Relaxed structures from a DFT study of interstitial H near the interface of HfO2/SiO2 on Si(110)

They can include metastable forms and reference structures, such as a clean host or a free molecule. Learned potentials proposed many of the starting structures, and made any amorphous part.

A periodic cell (H5Hf34O130Si122, charge -1), relaxed in r2SCAN:
291
Lattice="10.8885 0 0 0 11.549 0 -0.6497 0.8591 35.8661" pbc="T T T"
Si 2.394 5.855 0.167
Si 2.538 9.868 0.247
Si 6.749 3.962 0.333
Si 8.012 6.001 0.262
Si 1.173 7.913 0.314
Si 6.7 7.976 0.254
Si 7.897 10.037 0.334
Si 6.489 0.376 0.516
Si 2.578 2.137 0.457
Si 8.092 2.05 0.508
Si 1.097 3.943 0.526
Si 1.221 0.229 0.556
Si 3.915 5.966 2.076
Si 5.294 7.912 2.179
Si 3.875 9.805 2.222
Si 5.345 4.072 2.262
Si 9.324 5.981 2.262
Si 10.713 7.918 2.276
Si 9.318 9.856 2.264
Si 5.171 0.21 2.394
Si 10.755 0.174 2.45
Si 9.422 2.101 2.409
Si 3.92 2.184 2.367
Si 10.684 4.057 2.435
Si 2.578 5.991 4.11
Si 6.625 0.191 4.241
Si 6.646 4.075 4.221
Si 7.996 6 4.204
Si 1.175 7.897 4.206
Si 6.604 7.898 4.16
Si 2.555 9.8 4.199
Si 7.982 9.814 4.207
Si 1.231 0.191 4.313
Si 7.973 2.122 4.253
Si 2.532 2.162 4.265
Si 1.193 4.092 4.3
Si 5.272 4.068 6.133
Si 3.9 5.986 6.093
Si 9.346 5.994 6.137
Si 5.268 7.899 6.099
Si 10.725 7.902 6.149
Si 3.918 9.821 6.132
Si 9.343 9.82 6.144
Si 5.266 0.206 6.152
Si 10.712 0.199 6.18
Si 3.916 2.141 6.162
Si 9.352 2.133 6.176
Si 10.708 4.071 6.215
Si 7.977 5.991 8.046
Si 6.599 7.898 8.033
Si 1.198 0.201 8.074
Si 6.617 0.213 8.075
Si 2.555 2.135 8.085
Si 7.991 2.137 8.107
Si 1.19 4.056 8.139
Si 6.625 4.059 8.061
Si 2.554 5.973 8.06
Si 1.21 7.915 8.064
Si 2.567 9.835 8.075
Si 7.966 9.82 8.069
Si 9.4 6.007 9.915
Si 5.222 7.89 9.948
Si 3.87 2.148 10.04
Si 9.391 2.128 10.02
Si 5.281 4.043 9.996
Si 3.89 5.94 10.022
Si -0.155 7.932 9.975
Si 3.892 9.835 10.043
Si 9.34 9.836 9.984
Si 10.705 11.742 9.953
Si 5.25 11.764 9.991
Si -0.178 4.079 10.075
Si 6.826 4.043 11.792
Si 8.077 6.011 11.813
Si 6.671 7.877 11.775
Si 2.337 2.151 11.866
Si 1.241 7.886 11.873
Si 7.996 9.813 11.928
Si 1.047 11.745 11.91
Si 6.658 11.784 11.864
Si 8.08 2.091 11.971
Si 2.524 5.948 11.982
Si 2.486 9.882 11.966
Si 1.018 4.072 12.132
Si 5.351 4.11 13.525
Si 5.131 0.442 13.613
Si 3.812 2.35 13.606
Si 5.351 8.022 13.674
Si 4.064 9.937 13.735
Si 4.048 6.018 13.8
Si 9.294 6.02 13.814
Si -0.077 7.819 13.776
Si 9.451 9.692 13.804
Si -0.186 11.686 14.01
Si 9.19 1.913 14.081
Si 10.418 3.995 14.143
O 1.429 11.693 14.662
H 5.822 0.667 14.886
H 8.295 6.239 14.9
O 6.315 8.345 14.969
O 3.277 2.793 15.144
O 5.623 3.976 15.2
O 0.852 7.867 15.175
O 3.486 5.49 15.299
O 8.749 9.255 15.258
O 8.168 1.57 15.381
O 3.866 9.72 15.371
H 10.185 11.637 15.457
O 0.248 4.217 15.657
Si 4.099 4.048 15.842
Si 7.279 9.222 15.915
O 6.905 10.795 16.108
Si 1.278 11.499 16.257
Si 7.632 0.623 16.6
Si 0.979 8.587 16.608
O 0.485 10.12 16.612
Si 3.473 9.885 16.906
O 0.654 1.221 16.988
O 2.718 11.307 17.009
Si -0.121 4.479 17.194
O 2.497 8.601 17.19
O 7.193 8.483 17.343
O 4.061 3.941 17.441
O 9.413 5.367 17.359
O 6.526 1.411 17.527
O 8.81 11.728 17.643
O 0.026 7.902 17.698
O 1.073 5.22 18.016
O 10.43 3.152 18.057
O 4.582 9.885 18.1
Si 0.531 1.934 18.391
Si 8.658 5.752 18.708
O 7.066 5.88 18.654
O 1.971 2.35 19.039
Si 6.535 1.801 19.101
O 8.999 7.33 19.158
Hf 6.874 7.943 19.165
Si 10.515 7.972 19.238
O 7.325 3.17 19.342
Hf 3.673 3.714 19.345
Hf 9.165 11.14 19.463
O -0.045 0.993 19.623
Si 1.262 5.515 19.618
Si 4.253 9.464 19.646
O 4.792 7.884 19.676
O 5.03 2.054 19.762
O 2.849 5.566 19.858
O 7.75 9.631 19.86
O 7.293 0.62 19.97
O 0.584 6.943 20.036
O 10.414 9.425 19.951
O 9.02 4.993 20.098
O 2.759 9.785 20.122
O 0.6 4.333 20.503
O 5.045 4.778 20.515
Hf 7.021 4.553 20.727
O 5.258 10.108 20.739
O 6.724 6.719 21.02
Hf 1.642 1.482 21.067
O 3.029 2.966 21.162
Hf 4.514 6.632 21.413
O 9.075 11.294 21.514
Hf 6.944 10.766 21.575
O 3.204 12.028 21.773
Hf 10.117 4.667 21.93
Hf 4.622 2.098 21.971
O 3.111 7.96 22.025
O 0.752 11.201 21.99
O 6.42 3.054 22.062
O 9.567 7.44 22.093
Hf 2.511 9.998 22.124
Hf 10.016 9.428 22.209
O 8.094 5.022 22.545
O 7.815 9.213 22.58
O 5.687 11.997 22.621
O 9.474 2.871 22.684
O 1.04 2.157 22.834
O 3.417 5.573 22.806
Hf 7.752 7.13 22.806
O 0.966 8.782 22.935
O 0.541 5.55 23.005
O 5.623 7.4 23.108
Hf 10.165 0.869 23.215
Hf 1.805 6.984 23.449
O 3.78 2.877 23.735
Hf 7.611 2.909 23.742
O 3.807 10.025 23.749
O 8.261 0.97 23.887
O 9.808 10.48 23.879
O 5.994 4.685 24.444
Hf 4.027 4.813 24.528
Hf 4.889 8.493 24.613
O 6.308 10.122 24.63
Hf 4.996 11.675 24.568
Hf 1.926 2.282 24.739
O 6.075 1.874 24.787
O 8.348 6.751 24.757
O 3.337 7.137 24.845
O 0.206 1.128 25.007
O 3.151 0.756 25.259
O 2.088 4.267 25.269
O 0.691 6.811 25.368
Hf 8.3 10.544 25.392
O 7.978 3.524 25.645
Hf 7.165 5.454 26.003
O 5.877 7.086 26
O 9.756 9.241 26.011
Hf 9.809 7.356 26.123
O 8.88 12.032 26.485
O 3.9 5.413 26.643
O 4.523 9.242 26.599
O 5.297 11.81 26.636
Hf 6.463 2.348 26.73
Hf 1.758 5.671 26.794
O 1.61 2.04 26.883
Hf -0.096 12.061 27.043
O 7.393 9.813 27.056
O 4.41 2.566 27.169
O 8.591 6.144 27.329
Hf 3.272 0.789 27.405
O 6.24 4.283 27.392
O 1.75 10.835 27.376
Hf 4.467 7.34 27.452
O 0.151 4.665 27.563
O 2.453 7.544 27.608
Hf 5.756 10.2 27.911
O -0.122 7.418 27.993
Hf 1.127 9.04 28.259
Hf 4.408 4.176 28.407
O -0.422 1.75 28.482
O 6.81 1.681 28.527
O 2.467 4.55 28.469
O -0.499 10.449 28.469
Hf 1.046 3.039 28.695
O 5.372 8.498 28.936
Hf 9.78 5.673 28.972
O 4.905 6.057 29.022
O 4.314 11.434 29.012
O 2.642 1.826 29.259
O 8.023 11.303 29.618
O 8.259 4.625 29.724
Si 9.483 10.629 29.81
Si 7.307 1.169 29.962
O 0.199 4.335 30.127
O 1.73 8.974 30.075
O 4.689 3.289 30.3
O 9.143 9.159 30.287
Hf 4.109 1.135 30.588
O 8.349 2.191 30.628
O 9.753 6.745 30.641
Hf 5.354 7.208 30.631
O 6.037 0.912 30.921
O -0.509 11.456 30.865
Si 8.174 3.744 31.069
O 7.221 7.497 31.058
Si 8.777 7.892 31.195
O 3.987 8.394 31.364
Si 2.392 8.478 31.486
O 0.416 2.295 31.617
Si 0.054 3.884 31.696
Si 5.187 4.037 31.705
O 4.814 5.583 31.702
O 6.786 3.898 31.875
O 1.796 7.023 31.881
Si -0.242 0.881 32.111
O 9.393 4.081 32.107
O 3.279 11.759 32.107
O 1.107 4.644 32.656
O 9.009 8.357 32.728
O 1.991 9.489 32.67
O 4.417 3.084 32.796
O 9.268 1.11 32.918
Si 2.268 11.014 33.13
O 0.842 11.763 33.089
Si 1.285 6.189 33.16
O -0.187 6.623 33.635
Si 9.582 7.689 34.064
Si 4.345 3.051 34.431
Si 8.955 1.155 34.496
O 2.268 6.412 34.451
O 2.74 10.948 34.69
O 8.131 2.495 34.905
O 2.8 3.063 34.907
O 5.108 4.405 34.924
O 8.413 6.9 34.855
H 5.148 8.811 34.927
O 8.177 11.331 34.892
O 5.028 1.684 34.986
O -0.626 8.839 34.978
O -0.51 1.267 35.215
H -0.496 4.629 35.25

A periodic cell (H5Hf34O130Si122, charge -1), relaxed in r2SCAN:
291
Lattice="10.8885 0 0 0 11.549 0 -0.6497 0.8591 35.8661" pbc="T T T"
Si 2.387 5.868 0.165
Si 2.532 9.878 0.245
Si 6.742 3.974 0.335
Si 8.005 6.011 0.268
Si 1.163 7.925 0.312
Si 6.695 7.988 0.255
Si 7.889 10.05 0.336
Si 1.217 0.242 0.55
Si 6.481 0.39 0.519
Si 8.087 2.062 0.501
Si 2.571 2.152 0.457
Si 1.09 3.957 0.527
Si 3.908 5.983 2.076
Si 5.288 7.928 2.18
Si 3.867 9.822 2.222
Si 5.338 4.088 2.263
Si 9.316 5.998 2.268
Si 10.705 7.934 2.276
Si 9.31 9.872 2.267
Si 5.164 0.227 2.397
Si 10.75 0.189 2.443
Si 9.417 2.117 2.404
Si 3.913 2.201 2.367
Si 10.677 4.074 2.436
Si 2.57 6.011 4.108
Si 6.618 0.21 4.243
Si 7.966 2.142 4.248
Si 6.639 4.095 4.22
Si 7.988 6.02 4.207
Si 1.166 7.917 4.206
Si 6.596 7.918 4.162
Si 2.547 9.819 4.199
Si 7.974 9.833 4.211
Si 1.224 0.21 4.304
Si 2.523 2.183 4.263
Si 1.185 4.113 4.301
Si 5.263 4.092 6.13
Si 3.891 6.01 6.09
Si 9.335 6.018 6.142
Si 5.26 7.922 6.102
Si 10.717 7.925 6.149
Si 3.911 9.843 6.131
Si 9.334 9.841 6.149
Si 5.258 0.228 6.153
Si 10.701 0.222 6.166
Si 3.909 2.165 6.158
Si 9.343 2.158 6.173
Si 10.7 4.097 6.217
Si 1.197 0.226 8.045
Si 7.963 6.019 8.05
Si 6.583 7.927 8.043
Si 6.606 0.239 8.078
Si 2.549 2.162 8.079
Si 7.976 2.166 8.101
Si 1.185 4.084 8.14
Si 6.61 4.086 8.06
Si 2.551 6.001 8.06
Si 1.201 7.94 8.065
Si 7.953 9.845 8.075
Si 2.561 9.858 8.072
Si 9.389 6.034 9.916
Si 10.675 11.77 9.895
Si 5.247 0.244 10.001
Si 3.863 2.17 10.034
Si 9.375 2.163 10.01
Si 5.273 4.069 10.001
Si 3.889 5.975 10.022
Si 5.219 7.929 9.97
Si -0.168 7.96 9.973
Si 3.877 9.873 10.047
Si 9.322 9.859 9.994
Si 10.704 4.107 10.072
Si 6.819 4.069 11.796
Si 8.065 6.037 11.812
Si 6.672 7.916 11.803
Si 1.039 11.786 11.825
Si 2.338 2.192 11.866
Si 1.216 7.914 11.877
Si 6.652 11.817 11.881
Si 8.082 2.12 11.975
Si 2.511 5.984 11.965
Si 2.465 9.906 11.975
Si 8.002 9.858 11.963
Si 1.018 4.111 12.125
Si 5.337 4.136 13.523
Si 5.141 0.457 13.646
Si 3.817 2.361 13.608
Si 5.325 8.028 13.692
Si 4.055 9.958 13.733
Si 4.016 6.035 13.783
Si 9.278 6.037 13.811
Si -0.102 7.832 13.783
Si 10.609 11.762 13.779
Si 9.429 9.71 13.886
Si 9.145 2.042 14.132
Si 10.453 4.046 14.144
O 1.119 11.856 14.714
H 5.827 0.657 14.925
H 8.279 6.23 14.899
O 6.226 8.326 15.025
O 3.255 2.812 15.128
O 5.588 4.023 15.193
O 0.815 7.815 15.187
O 8.684 9.13 15.248
O 3.438 5.509 15.271
O 8.084 1.903 15.394
O 3.783 9.743 15.352
H 9.023 11.472 15.568
O 0.27 4.248 15.659
Si 4.063 4.077 15.83
Si 7.223 9.206 15.952
O 6.868 10.766 16.147
Si 1.181 11.518 16.28
Si 7.877 0.55 16.457
O 0.379 10.124 16.451
Si 0.907 8.602 16.588
Si 3.414 9.917 16.894
O 2.64 11.342 16.951
O 0.476 1.151 17.058
Si -0.102 4.506 17.201
O 2.412 8.662 17.188
O 4.018 3.967 17.421
O 9.438 5.401 17.36
O 7.162 8.445 17.371
O 6.681 1.345 17.469
O -0.03 7.967 17.714
O 8.859 11.751 17.772
O 1.099 5.242 18.015
O 10.434 3.189 18.065
O 4.509 9.914 18.088
Si 0.473 1.938 18.438
Si 8.671 5.739 18.719
O 7.079 5.846 18.661
Si 6.586 1.741 19.02
O 1.955 2.309 19.012
O 9 7.311 19.194
Hf 6.875 7.911 19.196
Hf 3.689 3.673 19.328
Si 10.505 7.976 19.27
O 7.357 3.116 19.35
Hf 9.147 11.136 19.536
Si 1.287 5.519 19.624
Si 4.23 9.455 19.637
O -0.082 1.041 19.709
O 5.054 2.033 19.688
O 4.786 7.88 19.655
O 2.874 5.556 19.868
O 7.739 9.59 19.91
O 7.273 0.584 20.006
O 0.608 6.95 20.027
O 10.41 9.413 20.009
O 9.034 4.965 20.099
O 2.732 9.756 20.117
O 0.617 4.338 20.5
O 5.053 4.734 20.495
Hf 7.03 4.5 20.71
O 5.228 10.097 20.737
O 6.706 6.682 21.024
Hf 1.638 1.459 21.074
O 3.037 2.934 21.135
Hf 4.499 6.595 21.387
Hf 6.922 10.726 21.592
O 9.049 11.272 21.592
O 3.206 11.998 21.759
Hf 4.637 2.06 21.927
Hf 10.121 4.641 21.931
O 3.104 7.93 22.018
O 0.751 11.182 22.006
O 6.422 3.023 22.064
O 9.558 7.409 22.105
Hf 2.501 9.972 22.122
Hf 10 9.4 22.249
O 8.096 4.989 22.537
O 7.81 9.178 22.623
O 5.681 11.976 22.63
O 9.471 2.848 22.691
O 1.04 2.146 22.834
O 3.425 5.543 22.797
Hf 7.74 7.089 22.813
O 0.963 8.755 22.95
O 0.542 5.525 23.01
O 5.614 7.376 23.104
Hf 10.157 0.851 23.224
Hf 1.808 6.96 23.45
O 3.791 2.842 23.709
O 3.801 10.003 23.744
Hf 7.608 2.892 23.75
O 8.263 0.959 23.925
O 9.824 10.466 23.919
O 6.006 4.661 24.445
Hf 4.037 4.775 24.51
Hf 4.887 8.475 24.603
O 6.296 10.114 24.639
Hf 4.981 11.665 24.567
Hf 1.926 2.265 24.73
O 6.074 1.854 24.803
O 8.352 6.699 24.761
O 3.339 7.111 24.845
O 0.207 1.126 25.015
O 3.138 0.74 25.26
O 2.101 4.246 25.258
O 0.695 6.791 25.373
Hf 8.29 10.535 25.399
O 7.98 3.501 25.656
Hf 7.164 5.429 26.013
O 5.885 7.07 25.999
O 9.712 9.198 26.018
Hf 9.805 7.32 26.126
O 8.883 12.017 26.5
O 3.913 5.386 26.636
O 4.512 9.218 26.592
O 5.268 11.791 26.637
Hf 6.472 2.321 26.74
Hf 1.772 5.652 26.781
O 1.613 2.037 26.886
Hf -0.096 12.058 27.047
O 7.381 9.829 27.077
O 4.417 2.547 27.179
O 8.587 6.122 27.341
Hf 3.265 0.78 27.406
O 6.252 4.251 27.409
Hf 4.466 7.32 27.442
O 1.749 10.821 27.373
O 0.156 4.663 27.563
O 2.449 7.522 27.605
Hf 5.73 10.189 27.906
O -0.133 7.414 28.006
Hf 1.128 9.025 28.257
Hf 4.412 4.162 28.406
O 6.813 1.613 28.528
O -0.419 1.748 28.488
O 2.473 4.545 28.469
O -0.49 10.446 28.472
Hf 1.051 3.034 28.691
O 5.349 8.487 28.932
Hf 9.786 5.666 28.977
O 4.915 6.043 29.017
O 4.302 11.421 29.02
O 2.641 1.823 29.266
O 8.262 4.615 29.729
O 8.044 11.276 29.674
Si 9.514 10.622 29.826
Si 7.312 1.141 29.976
O 0.205 4.324 30.133
O 1.746 8.967 30.071
O 4.697 3.278 30.304
O 9.221 9.145 30.311
Hf 4.11 1.127 30.587
O 8.345 2.182 30.629
Hf 5.36 7.207 30.619
O 9.754 6.718 30.664
O 6.036 0.899 30.932
O -0.469 11.459 30.869
O 7.229 7.518 31.025
Si 8.176 3.733 31.07
Si 8.789 7.883 31.196
O 3.997 8.386 31.375
Si 2.403 8.477 31.485
O 0.431 2.295 31.646
Si 0.057 3.881 31.703
Si 5.194 4.034 31.702
O 4.827 5.581 31.698
O 6.791 3.889 31.883
O 1.798 7.026 31.885
Si -0.228 0.878 32.123
O 9.394 4.067 32.113
O 3.278 11.765 32.116
O 1.102 4.65 32.666
O 8.985 8.341 32.739
O 1.998 9.49 32.669
O 4.415 3.095 32.801
O 9.27 1.1 32.917
Si 2.272 11.012 33.134
O 0.843 11.758 33.116
Si 1.285 6.195 33.161
O -0.183 6.634 33.648
Si 9.576 7.69 34.071
Si 4.338 3.065 34.43
Si 8.95 1.164 34.491
O 2.268 6.419 34.456
O 2.747 10.942 34.696
O 8.119 2.503 34.898
O 2.793 3.079 34.909
O 5.098 4.418 34.931
O 8.418 6.897 34.874
H 5.141 8.823 34.931
O 8.175 11.341 34.9
O 5.016 1.698 34.994
O 10.249 8.849 34.982
O -0.521 1.292 35.218
H -0.506 4.64 35.255

A periodic cell (H5Hf34O130Si122, charge -1), relaxed in r2SCAN:
291
Lattice="10.8885 0 0 0 11.549 0 -0.6497 0.8591 35.8661" pbc="T T T"
Si 2.396 5.861 0.142
Si 6.712 7.979 0.246
Si 2.54 9.871 0.228
Si 6.755 3.966 0.338
Si 8.017 6 0.275
Si 1.171 7.918 0.298
Si 7.901 10.044 0.324
Si 1.225 0.236 0.537
Si 6.492 0.386 0.503
Si 2.58 2.146 0.456
Si 8.101 2.054 0.494
Si 1.101 3.951 0.52
Si 3.922 5.971 2.062
Si 5.303 7.916 2.168
Si 3.882 9.81 2.208
Si 5.352 4.077 2.265
Si 9.333 5.987 2.27
Si 10.723 7.923 2.27
Si 9.326 9.86 2.257
Si 5.18 0.214 2.386
Si 10.766 0.177 2.435
Si 9.434 2.105 2.398
Si 3.929 2.188 2.364
Si 10.694 4.064 2.432
Si 2.593 5.996 4.101
Si 6.639 0.195 4.231
Si 7.988 2.128 4.245
Si 6.66 4.081 4.22
Si 8.009 6.006 4.208
Si 1.189 7.902 4.196
Si 6.616 7.903 4.15
Si 2.57 9.804 4.19
Si 7.995 9.817 4.203
Si 1.246 0.195 4.293
Si 2.544 2.167 4.259
Si 1.207 4.098 4.295
Si 5.284 0.211 6.143
Si 5.29 4.074 6.132
Si 3.916 5.991 6.085
Si 9.362 6 6.14
Si 5.284 7.904 6.089
Si 10.746 7.906 6.141
Si 3.937 9.826 6.123
Si 9.362 9.823 6.14
Si 10.727 0.205 6.156
Si 3.935 2.148 6.151
Si 9.37 2.141 6.17
Si 10.728 4.08 6.214
Si 1.231 0.207 8.031
Si 7.994 5.998 8.049
Si 6.614 7.905 8.024
Si 6.637 0.219 8.065
Si 2.582 2.144 8.076
Si 8.008 2.146 8.103
Si 1.217 4.064 8.139
Si 6.642 4.065 8.062
Si 2.587 5.978 8.063
Si 1.236 7.917 8.053
Si 2.593 9.838 8.07
Si 7.981 9.824 8.066
Si 9.419 6.012 9.916
Si 5.256 7.901 9.95
Si 10.702 11.746 9.873
Si 9.413 2.144 10.015
Si 3.903 2.152 10.029
Si 5.322 4.044 10.014
Si 3.926 5.946 10.031
Si -0.133 7.936 9.957
Si 3.919 9.845 10.044
Si 9.354 9.833 9.985
Si 5.285 11.769 9.989
Si -0.15 4.091 10.075
Si 6.869 4.039 11.823
Si 8.109 6.013 11.823
Si 6.713 7.889 11.775
Si 1.118 11.752 11.765
Si 2.371 2.187 11.855
Si 1.253 7.89 11.854
Si 6.697 11.788 11.862
Si 8.134 2.078 11.992
Si 2.556 5.963 11.988
Si 8.052 9.83 11.966
Si 2.525 9.868 11.985
Si 1.036 4.091 12.14
Si 5.376 4.126 13.542
Si 5.17 0.472 13.6
Si 3.837 2.367 13.601
Si 5.393 8.035 13.672
Si -0.124 11.725 13.729
Si 4.074 6.036 13.811
Si 9.313 6.021 13.833
Si -0.027 7.798 13.783
Si 4.124 9.961 13.753
Si 9.516 9.69 13.882
Si 9.233 1.921 14.142
Si 10.462 4.006 14.19
O 1.257 11.847 14.675
H 5.871 0.711 14.863
H 8.317 6.253 14.916
O 6.414 8.383 14.903
O 3.28 2.803 15.123
O 0.977 7.805 15.112
O 5.623 3.975 15.21
O 3.499 5.496 15.29
O 8.791 9.323 15.32
O 8.223 1.537 15.403
O 3.983 9.798 15.394
O 0.278 4.221 15.687
Si 4.094 4.051 15.859
Si 7.289 9.258 15.943
O 6.9 10.827 16.098
Si 1.269 11.508 16.252
O 0.499 10.092 16.37
Si 1.034 8.567 16.541
Si 7.621 0.64 16.656
Si 3.516 9.955 16.917
O 2.717 11.368 16.941
O 0.489 1.116 16.996
O 2.537 8.676 17.141
Si -0.102 4.474 17.239
O 7.101 8.504 17.336
O 4.02 3.944 17.442
O 9.445 5.379 17.378
O 6.477 1.427 17.519
O 0.121 7.851 17.616
O 8.796 11.789 17.672
O 10.391 3.129 18.04
O 1.125 5.171 18.034
O 4.569 9.993 18.143
H 9.601 9.458 18.267
Si 0.437 1.875 18.403
O 7.053 5.863 18.617
Si 8.654 5.783 18.711
O 1.892 2.299 19.005
Si 6.481 1.768 19.121
O 8.945 7.366 19.103
Si 10.395 8.203 19.098
Hf 6.822 7.908 19.171
O 7.307 3.116 19.365
Hf 3.549 3.763 19.354
Hf 9.152 10.959 19.438
O -0.101 0.93 19.634
Si 1.195 5.651 19.622
O 4.737 7.91 19.634
O 4.959 2.073 19.732
Si 4.228 9.499 19.679
O 2.796 5.662 19.896
O 0.463 7.053 19.901
O 7.673 9.558 19.942
O 7.182 0.544 19.965
O 8.958 5.014 20.102
O 2.72 9.814 20.107
O 10.503 9.391 20.252
O 0.541 4.469 20.516
O 4.982 4.775 20.455
Hf 6.967 4.538 20.694
O 5.209 10.081 20.818
O 6.649 6.711 21.003
Hf 1.587 1.44 21.055
O 2.952 2.967 21.131
Hf 4.428 6.627 21.367
O 9.034 11.217 21.511
Hf 6.925 10.761 21.617
O 3.169 12.018 21.748
Hf 4.569 2.087 21.913
O 6.349 3.058 22.044
Hf 10.059 4.789 21.951
O 3.032 7.952 22.004
O 0.732 11.223 22.031
Hf 2.438 9.99 22.119
O 9.514 7.301 22.165
Hf 9.957 9.344 22.28
O 7.982 5.001 22.532
O 5.629 12.015 22.607
O 9.441 2.944 22.701
O 7.806 9.163 22.657
O 0.993 2.163 22.799
O 3.402 5.568 22.797
Hf 7.659 7.08 22.834
O 0.92 8.774 23.015
O 0.548 5.53 23.057
O 5.551 7.398 23.095
Hf 10.105 0.879 23.173
Hf 1.778 6.985 23.472
O 3.742 2.865 23.7
Hf 7.565 2.934 23.713
O 3.736 10.019 23.74
O 8.177 0.976 23.783
O 9.793 10.531 23.908
O 5.966 4.669 24.453
Hf 4 4.785 24.502
Hf 4.916 11.698 24.53
Hf 4.836 8.503 24.594
O 6.237 10.141 24.594
Hf 1.859 2.296 24.694
O 6.037 1.863 24.801
O 8.311 6.656 24.767
O 3.305 7.123 24.865
O 0.129 1.189 24.983
O 3.07 0.769 25.226
O 2.065 4.266 25.256
Hf 8.23 10.543 25.341
O 0.659 6.811 25.395
O 7.94 3.499 25.643
Hf 7.12 5.421 26.026
O 5.857 7.082 25.99
O 9.61 9.174 25.952
Hf 9.754 7.309 26.125
O 8.821 12.044 26.426
O 3.893 5.388 26.633
O 4.468 9.225 26.577
O 5.183 11.785 26.6
Hf 6.451 2.305 26.726
Hf 1.746 5.663 26.773
O 1.562 2.052 26.861
O 7.331 9.877 27.047
Hf -0.161 12.084 27
O 4.39 2.541 27.188
O 1.692 10.832 27.339
Hf 3.207 0.789 27.37
O 6.237 4.222 27.43
O 8.539 6.127 27.358
Hf 4.435 7.331 27.424
O 0.117 4.694 27.558
O 2.411 7.528 27.609
Hf 5.682 10.217 27.882
O -0.195 7.453 28.014
Hf 1.094 9.038 28.245
O -0.482 1.77 28.443
Hf 4.38 4.169 28.391
O 10.347 10.464 28.434
O 6.784 1.493 28.486
O 2.437 4.545 28.458
Hf 1.008 3.04 28.662
O 5.319 8.503 28.908
Hf 9.754 5.681 28.976
O 4.899 6.052 28.998
O 4.239 11.426 28.996
O 2.585 1.83 29.251
O 8.235 4.62 29.728
O 8.027 11.234 29.74
Si 9.519 10.628 29.823
Si 7.278 1.106 29.962
O 0.173 4.32 30.122
O 1.729 8.989 30.059
O 4.667 3.283 30.295
O 9.318 9.148 30.348
Hf 4.067 1.132 30.552
O 8.303 2.172 30.59
Hf 5.358 7.226 30.586
O 9.732 6.702 30.687
O -0.446 11.493 30.832
O 5.991 0.895 30.91
O 7.226 7.583 30.976
Si 8.152 3.718 31.054
Si 8.791 7.896 31.195
O 3.987 8.389 31.354
Si 2.393 8.484 31.461
O 0.438 2.302 31.656
Si 0.038 3.881 31.689
Si 5.18 4.041 31.685
O 4.842 5.595 31.677
O 6.773 3.87 31.879
O 1.79 7.031 31.864
Si -0.223 0.882 32.108
O 9.373 4.039 32.103
O 3.257 11.774 32.101
O 1.081 4.657 32.652
O 1.996 9.484 32.662
O 4.4 3.121 32.801
O 8.946 8.329 32.754
O 9.27 1.095 32.901
Si 1.281 6.199 33.139
Si 2.264 11.009 33.117
O 0.829 11.745 33.113
O -0.177 6.647 33.647
Si 9.571 7.686 34.071
Si 4.343 3.072 34.423
O 2.271 6.413 34.436
Si 8.958 1.16 34.475
O 2.749 10.941 34.681
O 8.127 2.498 34.89
O 2.801 3.079 34.914
O 5.103 4.421 34.942
O 8.437 6.874 34.892
H 5.156 8.807 34.923
O 8.188 11.337 34.893
O 5.026 1.704 34.985
O 10.241 8.848 34.985
O -0.515 1.293 35.211
H -0.499 4.628 35.252
